[HSE06+D3(BJ)//r²SCAN+rVV10] Al_6 cluster on the hydroxylated (-111) surface of monoclinic HfO2 with 2.3 nm⁻² terminal OH and 2.3 nm⁻² bridging OH, lowest form found, unreacted with the surface (remark: the same calculation in r2SCAN+rVV10 missed its lab check; rests on an intact structure that is metastable against reacting with the surface): per-atom dissociation energy of the supported cluster into isolated adatoms = 0.45 eV, energy released per atom on forming the adsorbed cluster from free gas-phase atoms (positive if exothermic) = 2.84 eV, fragmentation energy into adsorbed clusters of 4 and 2 atoms = 1.31 eV
[rev-vdW-DF2] rhenium cluster (n = 6) on a bare MgO(100) substrate, lowest form found, unreacted with the surface (remark: the same calculation in r2SCAN+rVV10 missed its lab check): per-atom dissociation energy of the supported cluster into isolated adatoms = 4.10 eV, binding energy of one atom to the rest of the adsorbed cluster, relative to an isolated adatom (positive if bound) = 6.59 eV, formation energy per atom with respect to bulk metal = 3.03 eV, energy released per atom on forming the adsorbed cluster from free gas-phase atoms (positive if exothermic) = 5.05 eV, fragmentation energy into adsorbed clusters of 4 and 2 atoms = 7.30 eV, fragmentation energy into adsorbed clusters of 3 and 3 atoms = 8.43 eV
[HSE06+D3(BJ)//r²SCAN+rVV10] a 2-atom Zn cluster on α-cristobalite SiO2(101) with 4.9 single silanols per nm², lowest form found, unreacted with the surface (remark: the same calculation in r2SCAN+rVV10 missed its lab check): per-atom dissociation energy of the supported cluster into isolated adatoms = 0.03 eV, binding energy of one atom to the rest of the adsorbed cluster, relative to an isolated adatom (positive if bound) = 0.07 eV, energy released per atom on forming the adsorbed cluster from free gas-phase atoms (positive if exothermic) = 0.32 eV
[r²SCAN+rVV10] Mn6 cluster on Rh(111), lowest form found, unreacted with the surface (remark: this method missed its lab check; the program warned about an electronic state; the slab's magnetism may be an artefact): per-atom dissociation energy of the supported cluster into isolated adatoms = 0.16 eV, binding energy of one atom to the rest of the adsorbed cluster, relative to an isolated adatom (positive if bound) = 0.26 eV, energy released per atom on forming the adsorbed cluster from free gas-phase atoms (positive if exothermic) = 3.88 eV, fragmentation energy into adsorbed clusters of 4 and 2 atoms = 0.56 eV, fragmentation energy into adsorbed clusters of 3 and 3 atoms = 0.37 eV